Calculated properties

| Formula | Space group | System | Theory | Remark | Result |
|---|---|---|---|---|---|
| beta-N₄Si₃ | - | Se atom occupying a N lattice site, N site type: 3 × Si at mean 1.74 Å, spin polarization 0 μB at q = +1 and 1 μB at q = 0, metastable minimum used for q = 0 | DD-r²SCAN | one charge is never the lowest (negative U); from an extrapolated curve; such barriers missed their lab check, and real ones can be far lower | height of the crossing point above the initial-state minimum in the configuration coordinate diagram, electron capture at q = +1 0.03 eV; activation barrier for capture of an electron at charge +1, Marcus model 0.00 eV; hole capture barrier from Marcus theory (initial charge state 0) 1.79 eV |
| monoclinic HfO2 | P21/c | N on O's site next to interstitial H, on the O site with 3 Hf neighbours at a mean 2.08 Å, net spin 0 μB at charge +2 and 1 μB at charge +1 | DFT-r2SCAN | one charge is never the lowest (negative U); one vibration describes it poorly; from an extrapolated curve; such barriers missed their lab check, and real ones can be far lower | height of the crossing point above the initial-state minimum in the configuration coordinate diagram, electron capture at q = +2 0.00 eV; activation barrier for capture of an electron at charge +2, Marcus model 0.02 eV |
| GaInO₄Zn | P2/m, monoclinic | N in an interstitial position, ordered cations, spin moment of 0 μB in the +5 charge state and 1 μB in the +4 charge state | DFT-r2SCAN | one charge is never the lowest (negative U); an unsure charge correction; the carrier changes its orbital on the way; one charge would lose its carrier to a band; such barriers missed their lab check, and real ones can be far lower | classical barrier for hole capture at charge state +4 (configuration-coordinate diagram) 0.84 eV |
| monoclinic Ga₂O₃ | - | Tc atom occupying a Ga lattice site, Ga site type: 6 × O at mean 2.00 Å, spin polarization 1 μB at q = +3 and 2 μB at q = +2, metastable minimum used for q = +3 | DFT-r2SCAN | one charge would lose its carrier to a band; from an extrapolated curve; such barriers missed their lab check, and real ones can be far lower | height of the crossing point above the initial-state minimum in the configuration coordinate diagram, electron capture at q = +3 2.05 eV; activation barrier for capture of an electron at charge +3, Marcus model 2.26 eV |
| 4H-CSi | P6₃mc, hexagonal | Co atom occupying a Si lattice site, Si_h site, net magnetic moment 4 μB when the charge is -1 and 3 μB when it is -2 | DFT-HSE06 | the spin is unsure; from an extrapolated curve; such barriers missed their lab check, and real ones can be far lower | classical barrier for hole capture at charge state -2 (configuration-coordinate diagram) 2.47 eV |
| C | Fd3̄m, cubic | substitutional Be, total magnetization (μB): 3 for q = +1, 2 for q = 0 | DD-r²SCAN | the spin is unsure; such barriers missed their lab check, and real ones can be far lower | classical barrier for hole capture at charge state 0 (configuration-coordinate diagram) 0.00 eV; hole capture barrier from Marcus theory (initial charge state 0) 0.00 eV |
| alpha-quartz SiO2 | P3221 | interstitial H, net spin 0 μB at charge +1 and 1 μB at charge 0 | HISS | one charge is never the lowest (negative U); one vibration describes it poorly; from an extrapolated curve; such barriers missed their lab check, and real ones can be far lower | height of the crossing point above the initial-state minimum in the configuration coordinate diagram, electron capture at q = +1 0.28 eV; activation barrier for capture of an electron at charge +1, Marcus model 0.25 eV; hole capture barrier from Marcus theory (initial charge state 0) 0.09 eV |
| c-Si | - | Cu in an interstitial position, total magnetization (μB): 0 for q = +1, 1 for q = 0 | DFT-r2SCAN | depends on the cell's size; such barriers missed their lab check, and real ones can be far lower | height of the crossing point above the initial-state minimum in the configuration coordinate diagram, electron capture at q = +1 0.55 eV; activation barrier for capture of an electron at charge +1, Marcus model 0.38 eV |
| wurtzite GaN | P6₃mc, hexagonal | Zn atom occupying a Ga lattice site, total magnetization (μB): 1 for q = 0, 0 for q = -1 | DFT-HSE06 | from an extrapolated curve; such barriers missed their lab check, and real ones can be far lower | classical barrier for hole capture at charge state -1 (configuration-coordinate diagram) 0.00 eV; hole capture barrier from Marcus theory (initial charge state -1) 0.00 eV |
| zincite (OZn) | - | O vacancy, total magnetization (μB): 0 for q = +2, 1 for q = +1 | DD-r²SCAN | one charge is never the lowest (negative U); such barriers missed their lab check, and real ones can be far lower | classical barrier for hole capture at charge state +1 (configuration-coordinate diagram) 0.29 eV |
| CuAu-I ordered In₀.₅Ga₀.₅As | P4̄m2, tetragonal | In vacancy, total magnetization (μB): 1 for q = 0, 2 for q = -1 | HISS | one vibration describes it poorly; from an extrapolated curve; such barriers missed their lab check, and real ones can be far lower | height of the crossing point above the initial-state minimum in the configuration coordinate diagram, electron capture at q = 0 0.10 eV; classical barrier for hole capture at charge state -1 (configuration-coordinate diagram) 0.06 eV |
| monoclinic O₂Zr | - | Si atom occupying a Zr lattice site, spin magnetic moments of 1 and 0 μB in charge states +1 and 0, respectively, metastable in charge state 0 | HISS | it has rearranged away from the named sites; such barriers missed their lab check, and real ones can be far lower | height of the crossing point above the initial-state minimum in the configuration coordinate diagram, electron capture at q = +1 1.52 eV; activation barrier for capture of an electron at charge +1, Marcus model 1.31 eV |